Calculated properties

Q: What does DFT-r2SCAN give for InCu$_{5}$ [P4/mmm, No. 123]?
A: The formation enthalpy is 0.0 eV per atom.

Task: estimate the DFT-r2SCAN result for PtRh$_{2}$Cr [P4/mmm, No. 123].
Answer: formation enthalpy -0.2 eV per atom

Task: estimate the r2SCAN+U result for FeWO3F2 [Cmcm].
Answer: formation enthalpy -2.3 eV per atom

Q: What does r2SCAN+rVV10 give for Al$_{2}$MgBa$_{2}$Sb$_{4}$ [C2/m, No. 12]?
A: The formation enthalpy is -0.7 eV per atom.

Q: What does r2SCAN+U+rVV10 give for FeSi2O6 [C2/c]?
A: The formation enthalpy is -2.4 eV per atom.

Task: estimate the r2SCAN+rVV10 result for SnPu$_{2}$KBr$_{8}$ [P2/m, No. 10].
Answer: formation enthalpy -1.6 eV per atom

Task: estimate the DFT-r2SCAN result for Zn$_{3}$AuCa$_{2}$ [Fmmm, No. 69].
Answer: formation enthalpy -0.5 eV per atom

Q: What does DFT-r2SCAN give for GaRuSc [Imma, No. 74]?
A: The formation enthalpy is -0.6 eV per atom.

Task: estimate the r2SCAN+rVV10 result for La2YScSb4 [P2/m].
Answer: formation enthalpy -1.4 eV per atom

Task: estimate the DFT-r2SCAN result for Sc5Au6Al [Immm].
Answer: formation enthalpy -0.8 eV per atom

Task: estimate the DFT-r2SCAN result for La2AgSn [Fm-3m].
Answer: formation enthalpy -0.6 eV per atom

Task: estimate the r2SCAN+rVV10 result for GaYNa$_{2}$I$_{6}$ [R3, No. 146].
Answer: formation enthalpy -1.3 eV per atom

Q: What does r2SCAN+rVV10 give for Na4ScPu3Se8 [#166]?
A: The formation enthalpy is -1.8 eV per atom.

Task: estimate the r2SCAN+U result for K$_{2}$Pu$_{3}$O$_{14}$Te$_{2}$ [P-1, No. 2].
Answer: formation enthalpy -2.2 eV per atom

Task: estimate the r2SCAN+rVV10 result for InTiPSe5 [#12].
Answer: formation enthalpy -0.6 eV per atom

Task: estimate the DFT-r2SCAN result for LiAm5Se8 [I-4].
Answer: formation enthalpy -1.8 eV per atom

Task: estimate the DFT-r2SCAN result for Ca$_{6}$N$_{3}$H$_{2}$I [P-3m1, No. 164].
Answer: formation enthalpy -1.1 eV per atom

Task: estimate the r2SCAN+U result for CoZnSr$_{3}$O$_{6}$ [P-1, No. 2].
Answer: formation enthalpy -2.3 eV per atom

Task: estimate the DFT-r2SCAN result for Hf$_{15}$SiO$_{32}$ [P1, No. 1].
Answer: formation enthalpy -3.7 eV per atom

Task: estimate the r2SCAN+U result for Mn$_{2}$CoSr$_{3}$O$_{9}$ [C2/m, No. 12].
Answer: formation enthalpy -2.3 eV per atom

Q: What does r2SCAN+rVV10 give for Ag$_{3}$YCl$_{6}$ [R-3, No. 148]?
A: The formation enthalpy is -1.5 eV per atom.

Task: estimate the DFT-r2SCAN result for Zn$_{5}$Co$_{3}$ [Fmmm, No. 69].
Answer: formation enthalpy 0.0 eV per atom

Q: What does DFT-r2SCAN give for PrBC [P2$_{1}$2$_{1}$2$_{1}$, No. 19]?
A: The formation enthalpy is -0.5 eV per atom.

Q: What does r2SCAN+rVV10 give for C$_{14}$H$_{12}$CdN$_{4}$O$_{5}$S$_{2}$ [C2/c, No. 15]?
A: The formation enthalpy is -0.3 eV per atom.

Task: estimate the DFT-r2SCAN result for In$_{2}$Au$_{3}$Pt [C2/m, No. 12].
Answer: formation enthalpy -0.2 eV per atom

Q: What does DFT-r2SCAN give for CaAgO2 [Cmme]?
A: The formation enthalpy is -1.7 eV per atom.

Q: What does r2SCAN+rVV10 give for SnK$_{2}$SeS [P2$_{1}$/m, No. 11]?
A: The formation enthalpy is -1.0 eV per atom.

Q: What does DFT-r2SCAN give for PdRa$_{2}$O$_{3}$ [Immm, No. 71]?
A: The formation enthalpy is -2.0 eV per atom.

Task: estimate the DFT-r2SCAN result for La4AgZn2Al [R-3m].
Answer: formation enthalpy -0.3 eV per atom

Q: What does r2SCAN+rVV10 give for CaLaN [P3m1]?
A: The formation enthalpy is -1.0 eV per atom.

Q: What does DFT-r2SCAN give for Rh$_{5}$PtSe$_{8}$ [F-43m, No. 216]?
A: The formation enthalpy is -0.4 eV per atom.

Task: estimate the r2SCAN+rVV10 result for C$_{8}$H$_{14}$CuN$_{4}$O$_{6}$ [P2$_{1}$, No. 4].
Answer: formation enthalpy -0.5 eV per atom